First-principles data

Formula & Symmetry & System & Method & Remark & Surface formation energy [J/m^2] \\
\hline
NbRe$_{2}$Rh$_{5}$ & #59 & (104)-oriented surface & r²SCAN & - & 2.9 \\
MgVO$_{2}$ & #13 & (101)-oriented surface & r²SCAN & - & 1.2 \\
LiSrCuSnSe$_{4}$ & #82 & (101)-oriented surface & r2SCAN+rVV10 & - & 0.5 \\
Co$_{3}$Si & #82 & (101)-oriented surface & r²SCAN & - & 2.1 \\
ZnMn$_{2}$S$_{3}$ & #36 & (100)-oriented surface & r²SCAN & - & 0.5 \\
CoPd$_{5}$Si$_{2}$ & #2 & (011)-oriented surface & r²SCAN & - & 1.5 \\
MnCr2VTe6 & P-31c & (2-1-12) surface & r²SCAN & - & 0.5 \\
Sc$_{2}$Ir$_{5}$SnB$_{2}$ & #127 & (110)-oriented surface & r²SCAN & - & 1.9 \\
NiAs-type VTe & P63/mmc & (11-20) surface & r2SCAN+rVV10 & - & 1.2 \\
La$_{2}$MgSiO$_{6}$ & #148 & (11$\bar{2}$0)-oriented surface & r²SCAN & may be polar & 2.6 \\
CdBr$_{3}$Cl$_{2}$ & #2 & ($\bar{1}$11)-oriented surface & r2SCAN+rVV10 & - & 0.2 \\
Sr$_{3}$NiPd$_{8}$ & #187 & (10$\bar{1}$2)-oriented surface & PBEsol & - & 1.4 \\
YMnAl4 & F-43m & (111) surface & r²SCAN & - & 0.8 \\
Mo$_{4}$CP$_{2}$ & #55 & (130)-oriented surface & r²SCAN & - & 1.9 \\
ordered Ge$_{0.5}$Si$_{0.5}$O$_{2}$ & #13 & (110)-oriented surface & r²SCAN & - & 1.5 \\
MnAs$_{2}$O$_{6}$ & #162 & (21$\bar{3}$1)-oriented surface & r²SCAN & - & 1.1 \\
MnBe$_{2}$ & #227 & (331)-oriented surface & r²SCAN & - & 2.8 \\
InSe (indium(II) selenide) & #87 & (110)-oriented surface & r2SCAN+rVV10 & - & 0.5 \\
HfFeP & #62 & (112)-oriented surface, without spin polarization & PBEsol & - & 2.4 \\
TaIrSi & #62 & (210)-oriented surface & r²SCAN & - & 2.5 \\
ZrTi$_{3}$CrMn$_{3}$Fe$_{4}$ & #6 & (111)-oriented surface & r²SCAN & - & 2.4 \\
Al$_{2}$SiSe & #122 & (102)-oriented surface & r²SCAN & - & 0.8 \\
ScGa2AlO6 & R3 & (0001) surface & r²SCAN & - & 1.5 \\
CsIBr2 & Pnma & (100) surface & r2SCAN+rVV10 & - & 0.2 \\